Computed values

HfIrRh2 (P4/mmm); DFT (LDA); D(E) averaged from about 0.4 eV below to about 0.4 eV above E<sub>F</sub> 0.824 states/eV per atom
orthorhombic ZnGeN<sub>2</sub>, beryllium atom occupying a zinc lattice site (BeZn), site fraction 1/8; DFT-HSE06; calculated largest spacing between adjacent energy levels near the Fermi level 3.401 eV; calculated occupied-unoccupied gap 3.401 eV [observed: undoped ZnGeN2 (Pna21): band gap = 3.2 eV]